First-principles data

When potassium hexafluoroosmate(V) (space group R3̄m) is calculated with vdW-DF-C09, the frequency of the lowest Γ-point optical mode (negative values denote imaginary frequencies) is -66.53 1/cm. In experiments on Si0.75Ge0.25 (alloy, amorphous), the thermal conductivity is 0.76 W/(m K) (298 K, cross-plane, sputtered film). When GeSi₃ (space group P3m1) (at 4 GPa) is calculated with r2SCAN, the frequency of the lowest Γ-point optical mode (negative values denote imaginary frequencies) is 87.67 1/cm and the phonon thermal conductivity κph in the plane normal to c at 300 K is 95.20 W m-1 K-1. When Li₂Zn₂AsP (space group Cm) (+2.4% uniaxial strain along [100]) is calculated with PBEsol, the frequency of the lowest Γ-point optical mode (negative values denote imaginary frequencies) is 84.14 1/cm. We ran MACE-MPA-0 (machine-learned potential) on AuGeTe4 (space group C2/m) and found that its frequency of the lowest Γ-point optical mode (negative values denote imaginary frequencies) is 36.70 1/cm. We ran AM05 on CdHgS2 (space group P-4m2) (at 8 GPa) and found that its frequency of the lowest Γ-point optical mode (negative values denote imaginary frequencies) is -29.49 1/cm. When Cu₂MgO₄ (space group I4₁/amd) is calculated with PBEsol, the frequency of the lowest Γ-point optical mode (negative values denote imaginary frequencies) is 71.71 1/cm, the Tr(κL)/3 at 300 K is 20.88 W m-1 K-1, the phonon thermal conductivity κph in the plane normal to c at 300 K is 29.34 W m-1 K-1, the c-axis component of the lattice thermal conductivity tensor at 300 K is 3.961 W m-1 K-1 and the lattice thermal conductivity (κxx + κyy + κzz)/3 at 300 K with one isotope per element is 21.17 W m-1 K-1. We ran SevenNet-0 (machine-learned potential) on CrNi₂ (space group Cmcm) and found that its frequency of the lowest Γ-point optical mode (negative values denote imaginary frequencies) is 126.5 1/cm. When LiCu₃ (space group Pm3̄m) (+3.6% shear strain between [110] and [001]) is calculated with HSE06, the frequency of the lowest Γ-point optical mode (negative values denote imaginary frequencies) is 154.9 1/cm.